First-principles data

compound	case	method	remark	result
H_i defect in amorphous Ga-Zn oxide, cation ratio Ga:Zn = 2:1	168-atom supercell, sample 1	hybrid DFT (HSE06)	a learned potential made the glass; not checked against measurements; the RPA puts such levels lower in energy	transition level below conduction band (+1/-1, between each charge's most stable site, counting only the hydride at -1) -0.10 eV; transition level below conduction band (+1/-1, between each charge's most stable site) -0.09 eV
interstitial O2 molecule in Ga2O3 (amorphous)	next to a void, where at charge 0 it settles as molecular O2 in the triplet state, both O atoms lacking bonds to metal cations	HISS	a learned potential made the glass; not checked against measurements, and a related check on crystals missed; one site in one model	transition level below conduction band (0/-2) 1.54 eV; transition level below conduction band (0/-1) 1.49 eV; transition level below conduction band (-1/-2) 1.58 eV